Simulation summary

DFT (PBEsol) gives ScRh₂Ni intermetallic (P4/mmm, #123) an intrinsic resistivity at 300 K of 16.6 uOhm cm. DFT (r2SCAN) gives Sr₂Rh₃Zn intermetallic (R3̄m, #166) an intrinsic resistivity at 300 K of 56.8 uOhm cm. DFT (r2SCAN) predicts that Ti₂Ru₃In intermetallic (P4/mmm, #123) has an intrinsic resistivity at 300 K of 12.1 uOhm cm. DFT (PBEsol) predicts that WMo₂ intermetallic (P4/mmm, #123) (fixed TaMo₂ cell) has an intrinsic resistivity at 300 K of 6.9 uOhm cm. DFT (r2SCAN) gives IrPtAl₂ intermetallic (Cmme, #67) an intrinsic resistivity at 300 K of 26.5 uOhm cm. DFT (r2SCAN) gives Ti₃VC₂Sb₂ (P3m1, #156) an intrinsic resistivity at 300 K of 22.8 uOhm cm. DFT (r2SCAN) predicts that SrNi2Si (R-3m) has an intrinsic resistivity at 300 K of 10.8 uOhm cm. DFT (PBEsol) predicts that the barium tantalum phosphide BaTa₂P₂ (I4/mmm, #139) has an intrinsic resistivity at 300 K of 20.3 uOhm cm. DFT (PBEsol) gives Ti₂Nb₂CN₃ (Amm2, #38) an intrinsic resistivity at 300 K of 46.8 uOhm cm. DFT (r2SCAN) gives the calcium nickel germanide CaNiGe (P4/nmm, #129) an intrinsic resistivity at 300 K of 36.2 uOhm cm. DFT (r2SCAN) predicts that Sc3Ru2Au (P4/mmm) (remark: doubtful) has an intrinsic resistivity at 300 K of 9.7 uOhm cm. DFT (r2SCAN) gives W₂RuAl₃ intermetallic (P6₃/mmc, #194) an intrinsic resistivity at 300 K of 35.5 uOhm cm. DFT (PBEsol) predicts that Zr₄AlC₂As (P6̄m2, #187) (fixed Zr₄SnC₂As cell) has an intrinsic resistivity at 300 K of 36.5 uOhm cm. DFT (PBEsol) gives Ti2NbSb (Ama2) (remark: doubtful) an intrinsic resistivity at 300 K of 125.3 uOhm cm. DFT (r2SCAN) gives the scandium zirconium ruthenium silicide Sc₂ZrRu₃Si₃ (Amm2, #38) an intrinsic resistivity at 300 K of 55.2 uOhm cm. DFT (r2SCAN) gives MgTaIr₂ intermetallic (I4/mmm, #139) an intrinsic resistivity at 300 K of 14.3 uOhm cm.